Calculated properties

compound & case & theory & remark & Al 2p3/2 binding energy shift relative to the substrate peak [eV] \\
\hline
amorphous Al2O3 with 7.2 F atoms/nm² & surface Al atom (bonded to 4 O and F, and to O of the adsorbate; 1.8 Å below the adsorbate-free surface's top heavy atom) beside intact adsorbed RuO4, coverage 0.90 per nm² & HSE06 ΔSCF on r²SCAN+rVV10 geometries & its lab check passed, but had no case like this; one small patch, and a learned potential made the glass; the surface is metastable, as it has a lower form & 0.65 \\